First-principles data

Within r2SCAN with spin–orbit coupling, NiSb3 (space group Im-3) (r2SCAN structure) is found to have a ρ₀λ product (constant mean free path approximation) of 17.9 ×10⁻¹⁶ Ω m².
D023 Al3Zr (space group I4/mmm) (D023 structure) was studied in RPBE (remark: not checked against measurements), where its (ρ₀λ)_a, constant mean free path equals 16.4 ×10⁻¹⁶ Ω m², its (ρ₀λ)_c, constant mean free path equals 31.5 ×10⁻¹⁶ Ω m² and its orientation-averaged ρ₀λ figure of merit in the constant-mean-free-path approximation equals 19.6 ×10⁻¹⁶ Ω m².